Computed values

Compound; Symmetry; Case; Method; Remark; Maximum zone-center phonon frequency (no LO-TO splitting) [cm-1]
ClF4NO; I4cm; -; PBEsol+D3(BJ); without LO-TO splitting; 2104
TlIn3H4Te4; P1; -; HSE06+D3(BJ); without LO-TO splitting; 4233
CdNaPSe4; I-4; cell parameters taken from NaCdPS4; GGA-PBEsol; without LO-TO splitting; 441
AuCa2Pd; Fm-3m; -; HSEsol; without LO-TO splitting; 215
TiAu4; I4/m; +1.5% uniaxial strain along [100]; MACE-MPA-0 (machine-learned potential); without LO-TO splitting; 178
Br6CsIn2Y; R3; cell parameters taken from CsLaIn2Br6; PET-OMat-S (machine-learned potential); without LO-TO splitting; 166
AuSnSr; P63/mmc; -; GGA-PBEsol; "doubtful: it relaxed to a cell whose proportions differ from the given one's by over 8%; without LO-TO splitting"; 155
AuRhS2; R-3m; -; SevenNet-l3i5 (machine-learned potential); without LO-TO splitting; 442
Mg2Pb3S3Se2; R-3m; -; HISS; without LO-TO splitting; 313
Mo8NbTa; Cmmm; -; MACE-MPA-0 (machine-learned potential); without LO-TO splitting; 249
Mn (elemental manganese); R-3m; biaxially strained by -2% in the (0001) plane; GGA-PBEsol; without LO-TO splitting; 291
HfPt3S8; P-3m1; biaxially strained by +1.5% in the (0001) plane; MACE-MPA-0+D3(BJ) (machine-learned potential); without LO-TO splitting; 327
AuClO2Sr2; R-3m; cell parameters taken from Sr2AuO2Br; r2SCAN+D3(BJ); without LO-TO splitting; 586
Co4Fe3Ge2; P-3m1; -; GGA-PBEsol; without LO-TO splitting; 274
AlGaLiZn2; I-4m2; -; vdW-DF-C09; without LO-TO splitting; 290
CaCu5-type Pt5Sr; -; -; HSE06; without LO-TO splitting; 213
Ge5SiSn4; R3m; at 0.5 GPa; PET-OMAD-S (machine-learned potential); without LO-TO splitting; 362
CsCl-type KH; Pm-3m; -1.2% biaxial strain in the (001) plane; optPBE-vdW; without LO-TO splitting; 434
Al4As3Bi; Amm2; on the lattice of Ga4As3Bi; PET-OMAD-S (machine-learned potential); without LO-TO splitting; 355
MoW5; C2/m; -; r²SCAN; without LO-TO splitting; 257
C3MoNbTa; P4mm; -; GGA-PBEsol; without LO-TO splitting; 650
YCu2GeSi; I4mm; -; PET-OMat-S (machine-learned potential); without LO-TO splitting; 371
LiLuNiSn; F-43m; biaxially strained by +2% in the (001) plane; LDA; without LO-TO splitting; 381
AuAgSb4; P2/m; -; GGA-PBEsol; without LO-TO splitting; 135